Simulation summary

Calculations on MoO2I2 on the Mo/Si-terminated (110) surface of tetragonal MoSi2 with rev-vdW-DF2 yield a shortest bond from adsorbate Mo to surface Si of 2.49 Å, a shortest bond from adsorbate Mo to surface Mo of 2.91 Å, a shortest bond from adsorbate I to surface Mo of 2.96 Å, a shortest bond from adsorbate I to surface Si of 3.13 Å, a shortest bond from adsorbate O to surface Mo of 2.01 Å and a longest Mo-I bond length within the adsorbate of 2.88 Å.